Computed values

Crystal & Space group & Case & Method & Remark & Result \\
\hline
VAgRb$_{2}$S$_{4}$ & Fddd, #70 & (010) face, 2 S termination above Rb$_{2}$AgV, from the bulk band edges & r2SCAN+rVV10 & - & electron affinity 3.8 eV \\
chalcopyrite GaAs$_{0.5}$P$_{0.5}$ & - & P on the Ga site (P$_\text{Ga}$) & r2SCAN with HSE06 band edges & - & transition level above valence band (+2/+1) 0.74 eV; transition level below conduction band (+2/+1) 1.32 eV; transition level above valence band (+1/0) 0.98 eV; transition level below conduction band (+1/0) 1.07 eV; transition level above valence band (0/-1) 1.62 eV; transition level below conduction band (0/-1) 0.43 eV \\
(Bi$_{x}$La$_{1-x}$)$_{2}$S$_{3}$ (x = 0.9375) & Pnma, #62 & disordered solid solution & r2SCAN+rVV10 & - & energy of formation -0.6 eV per atom \\
GaCu$_{2}$Sr & R-3m, #166 & (10-11) face, Cu termination above Sr and, on the other side, Ga termination above Cu & DFT (r2SCAN) & - & mean surface energy 1.18 J/m²; mean tensile surface stress averaged over directions 0.2 N/m \\
CdZnSe2 & Pnma & (015) surface, ending in CdSe over Se, from the bulk band edges & r2SCAN+rVV10 & - & ionization potential 5.4 eV \\
tristrontium tungstate & R-3, #148 & Nb atom occupying a W lattice site (Nb$_\text{W}$), site 3b, x/a = 0, y/b = 0, z/c = 0.5 & hybrid DFT (HSE06) & - & transition level above valence band (+1/-1) 1.16 eV; transition level below conduction band (+1/-1) 3.57 eV \\
Ca2SiF8 & C2/m & (001) surface, ending in Ca over 3 F & DFT (r2SCAN) & - & filled surface states above valence top 0.62 eV; tensile surface stress averaged over directions 0.0 N/m \\
SrCa3Sn2 & Pmc21 & (011) surface, ending in Sr over CaSn, from the bulk band edges & hybrid DFT (HSE06) & - & ionization potential 2.7 eV \\
LaSi$_{3}$N$_{5}$ & P2$_{1}$2$_{1}$2$_{1}$, #19 & (100) face, La (out of La$_{2}$Si$_{6}$) termination above N (out of 3 N), N, 2 N (out of 3 N), N, LaSi$_{6}$ (out of La$_{2}$Si$_{6}$) and N & DFT (r2SCAN) & - & surface energy 2.1 J/m² \\
La2NiGa10 & I4/mmm & (101) surface, ending in Ga over Ga, Ga, Ga and La & DFT (r2SCAN) & - & tensile surface stress averaged over directions 2.4 N/m \\
PtCe & Cmcm, #63 & (010) face, Ce termination above Pt & DFT (r2SCAN) & - & work function 2.6 eV \\
RbZn$_{4}$B$_{3}$O$_{9}$ & P2/c, #13 & B vacancy (V$_\text{B}$), Wyckoff position 2f (0.5, 0.65, 0.25) & r2SCAN with HSE06 band edges & further charges may be stable & emission width at 300 K (hole capture at charge -2) 0.75 eV \\